SevenNet-l3i5+D3(BJ) (machine-learned potential) gives a tin atom occupying a gallium lattice site (Sn_Ga) (site 4 of 4) in Ga4Te2SeS (P3m1, trigonal) (1 in 16) a substitution energy of 0.5 eV.